DFT results

crystal	case	functional	remark	activation barrier relative to the adsorbed state [eV]	TS energy vs. separated reactants [eV]	reverse activation energy from the adsorbed products [eV]
hydroxylated α-cristobalite SiO2(101) with 4.9 single silanols per nm²	reaction O-AlEt2* + H2O → O-AlEt(OH)* + C2H6 (co-reactant's ligand exchange; following O-H* + AlEt3 → O-AlEt2* + C2H6; the grafted Al is bonded to one O and one OH of the surface), A = 1.63 nm² per surface cell	rev-vdW-DF2//r2SCAN+rVV10	r2SCAN+rVV10 missed its lab check on barriers	0.65	-0.27	1.08